Computed values

compound & symmetry & system & theory & remark & result \\
\hline
O$_2$Si & I4$_1$/amd & - & rigid-ion Morse (force field) & doubtful: it relaxed to a cell whose proportions differ from the given one's by over 8% & relative energy E$_{rel}$ (reference: P1 structure) 65.36 meV per atom \\
FeO$_6$Sr$_2$Ta & P4/mmm & - & DFT-HSE06 & - & maximum local spin moment 4.252 Bohr magnetons \\
Fe$_3$Pb$_4$Ru & R3 & - & PET-OMat-S (machine-learned potential) & - & formation energy from the elements 0.56 eV/atom \\
Al$_2$GaIn$_5$Se$_8$ & C2 & on the lattice of In5Al2GaTe8 & PBE0 & - & calculated min. direct gap 1.815 eV \\
AlAs$_3$In$_2$ & P3m1 & - & MACE-MPA-0 (machine-learned potential) & - & volume 27.5 A^3/atom \\
AlGa$_2$InO$_6$ & R3 & - & SevenNet-l3i5 (machine-learned potential) & without LO-TO splitting & highest optical phonon frequency at Γ 647 1/cm \\
CGeSi10 & Cm & - & DFT-r2SCAN & - & formation energy from the elements 0.16 eV/atom \\
GaIn$_2$LuO$_6$ & R3 & - & SevenNet-l3i5 (machine-learned potential) & - & lowest q = 0 optical phonon frequency ν$_{opt}$ (minus sign if imaginary) 116.7 1/cm \\
Ag$_2$Al$_3$Co & P3m1 & no spin & DFT-r2SCAN & doubtful: it includes the strain energy of another functional's geometry & E − E(FM start) -2.39 meV per Co atom \\
ordered Sc$_{0.5}$In$_{0.5}$N & P4/mmm & -1.5% uniaxial strain along [100] & DFT-PBEsol & - & strain energy E$_s$ 2.935 meV per atom; uniaxial normal stress (compression negative) -5.146 GPa \\
AlAsGaN & P3m1 & -1% biaxial strain in the (0001) plane & DFT-PBEsol & - & perpendicular strain ε$_⊥$ along the (0001) normal 0.620 % \\
Al$_4$As$_2$PSb & Pmm2 & - & PBE+D4 & - & hole effective mass (harmonic mean over directions) 0.353 m0 \\
ordered MoS$_{0.25}$Se$_{1.75}$ & Cm & +2.4% biaxial strain in the (100) plane, other dimensions held & PBE0@PBE & - & calculated min. direct gap 2.278 eV \\
MnNbSi & P$\bar{6}$2m & -3% biaxial strain in the (0001) plane & PET-OMat-S (machine-learned potential) & - & strain energy E$_s$ 13.50 meV per atom; mean in-plane normal stress in the tension-positive convention -6.195 GPa \\
CdO$_2$Sn & P4mm & - & DFT-r2SCAN & - & calculated band gap 0.84 eV \\
half-Heusler MnPdSb & - & - & DFT-PBE & - & lowest q = 0 optical phonon frequency ν$_{opt}$ (minus sign if imaginary) 147.8 1/cm \\
Ge4N4OS & Cm & -3% biaxial strain in the (001) plane & DFT (LDA) & - & a-axis length 5.533 Å; length of lattice vector b 9.550 Å; unit-cell parameter c 5.108 Å; crystallographic density D$_x$ 4.856 g/cm3; average nearest-neighbor distance ⟨d$_{NN}$⟩ 1.830 Å; shortest bond length from N to its first coordination sphere 1.811 Å \\
CrTiCN & R3m & -3% biaxial strain in the (0001) plane & DFT-PBEsol & - & density of states within about 0.2 eV of the Fermi energy 0.702 states/eV per atom; average v$_F$ 2.203 10⁵ m/s; spin polarization near the Fermi level 40.75 %; strain energy E$_s$ 22.75 meV per atom; mean in-plane normal stress in the tension-positive convention -15.38 GPa \\
LiMnSnO4 & Imma & - & PBE+U & - & maximum local spin moment 3.880 Bohr magnetons \\
CoCu & I41/amd & - & EAM (force field) & - & bulk modulus B$_0$ 145 GPa \\
AuO$_2$V & R$\bar{3}$m & - & MACE-MPA-0 (machine-learned potential) & - & Voigt–Reuss–Hill shear modulus 6.99 GPa; Hill Young's modulus E$_H$ 19.96 GPa; elastic stiffness constant C$_{11}$ 111.6 GPa; elastic stiffness constant C$_{12}$ 107.7 GPa; elastic stiffness constant C$_{13}$ 16.14 GPa; elastic stiffness constant C$_{33}$ 34.33 GPa \\
Ba$_2$O$_6$PbSn & Fm$\bar{3}$m & - & r²SCAN0 & - & calculated band gap 2.02 eV \\
Cr$_2$O$_6$Rb & Fd$\bar{3}$m & - & PET-OMat-S (machine-learned potential) & - & lowest q = 0 optical phonon frequency ν$_{opt}$ (minus sign if imaginary) -482.7 1/cm \\
Ba$_2$O$_6$PbZr & P4/mmm & - & DFT-PBE & - & volume 15.8 A^3/atom \\